Simulation summary

We ran r2SCAN+rVV10 on ReWSe2Te2 (P-6m2) and found that its DOS within ~0.2 eV of E_F is 0.375 states/eV per atom.